First-principles data

* amorphous 2:1:2 indium-gallium-zinc oxide, O atom (bonded to 2 In and 1 Ga; 3.12 Å from the defect) at interstitial H (charge -1; as H on metal; nearest metals Ga at 1.7 Å, In at 1.8 Å, Zn at 3.0 Å, In at 3.0 Å and Zn at 3.1 Å): HSE06 on r2SCAN geometries (remark: such values missed their lab check; a learned potential made the glass; usually not the lowest form at this charge; includes a lasting rearrangement of the glass) NQCC C_Q for ¹⁷O 5.50 MHz
* α-cristobalite SiO2(101) with 4.9 single silanols per nm², reaction O-Si(SiCl3)Cl2* + iPrOH → O-Si(SiCl3)Cl(OiPr)* + HCl (co-reactant's ligand exchange; following O-H* + Si2Cl6 → O-Si(SiCl3)Cl2* + HCl; the grafted Si is bonded to one O of the surface; SiCl3 = trichlorosilyl), 1.63 nm² cell: transition-state theory on rev-vdW-DF2//r2SCAN+rVV10 (remark: r2SCAN+rVV10 missed its lab check on barriers; a higher saddle may lie on the way) log10(kf/s⁻¹) at 300 °C starting from the adsorbed pre-reaction complex 6.7, log10(kf/s⁻¹) at 400 °C starting from the adsorbed pre-reaction complex 7.4
* an extra H atom in amorphous Ru72B28, mean over cells, without zero-point energy: r2SCAN (remark: this method missed its lab check on diffusion barriers; for H in metallic glasses such barriers are mostly above the measured ones; a learned potential made the glass) Ea for permeation from H2(g) per atom 0.71 eV, diffusion activation energy 0.68 eV
* monoclinic HfO2 [P21/c], Si on Hf's site next to Y on Hf's site, charge 0, spin 1/2, about C1 symmetry, nucleus: Si with 5 O at 1.67 to 1.84 Å, part of the defect, 2.95 Å from the atom with the most spin: PBEsol on HSE06 geometries (remark: a lower, rearranged state exists; the isotropic part lacks core polarization) Fermi-contact hyperfine coupling a for silicon-29 15.6 MHz, ²⁹Si anisotropic hyperfine parameter b (with A∥ = a + 2b) -0.37 MHz
* reaction Rh(C2H4)2(acac)(g) + 7 NH3(g) → Rh(s) + 7 HCN(g) + 2 CO(g) + 29/2 H2(g), acac: acetylacetonate: optB88-vdW//rev-vdW-DF2 (remark: this method missed its lab check, putting depositions too far uphill) ΔE_elec of reaction 17.10 eV, thermodynamic driving force as ΔG of reaction at 200 °C, each gas at 1 bar 3.84 eV, thermodynamic driving force as ΔG of reaction at 300 °C, each gas at 1 bar 1.78 eV, thermodynamic driving force as ΔG of reaction at 400 °C, each gas at 1 bar -0.31 eV
* ordered Hf0.5Zr0.5O2 [Pc], defect pair of Sr at the Hf position and Ti at the Hf position (SrHf–TiHf), atomically ordered alloy, global-minimum geometry for each charge state q: DD-r2SCAN (remark: the pair may not be bound; the supercell may bias an open shell's anisotropy; not checked against measurements) algebraically smallest eigenvalue of Pij, the elastic dipole tensor, in the -4 charge state with EF at the valence-band edge (positive if the crystal expands) 16.5 eV, elastic dipole P_mid (intermediate eigenvalue, positive for outward expansion of the crystal), charge -4, EF = VBM 30.5 eV, elastic dipole tensor, max. principal value (q = -4, EF at VBM, > 0 for expansion) 42.4 eV
* amorphous In-Ga-Zn oxide (In:Ga:Zn = 4:1:1), In atom (bonded to 6 O; 3.73 Å from the defect) at interstitial H (charge -1; as H on metal; nearest metals Zn at 1.6 Å, In at 1.9 Å, Ga at 2.8 Å, In at 2.9 Å and Ga at 3.0 Å): LAK on r2SCAN geometries (remark: such values missed their lab check, which had only other elements; a learned potential made the glass; usually not the lowest form at this charge; includes a lasting rearrangement of the glass; the sign means little, as η is near 1) C_Q (e²qQ/h) of ¹¹⁵In -109 MHz
* H interstitial near the Si3N4/GaN(1-100) interface, 3.4 Å from interface 2 in a-Si3N4, bonded to 1 N for q = +1 and to 1 Si for q = -1: HSE06 (remark: one site in one model; one charge is only metastable; the H stays a proton, with its electrons on the stack's own atoms; not converged with the cell's size; this method missed its lab check; includes rebonding) position of the vertical 0 → +1 level above the top of the valence band of GaN 1.65 eV, reorganisation energy released in charge state +1 after vertical charge transition from 0 2.95 eV, ΔQ (+1/0) 9.0 amu^½ Å